Calculated properties

r²SCAN+D3(BJ) run on orthorhombic RhW (Pmma, No. 51) finished: ΔEf = -0.1 eV atom⁻¹
DFT-r2SCAN run on Pd5SiAs (P4/mmm) finished: elastic constant C33 = 215.3 GPa, elastic constant C44 = 59.60 GPa, isotropic Poisson ratio (VRH) = 0.382, polycrystalline P-wave velocity = 4.847 km s⁻¹, transverse acoustic velocity vT in polycrystalline form = 2.117 km s⁻¹, Debye temperature from elastic constants = 287.4 K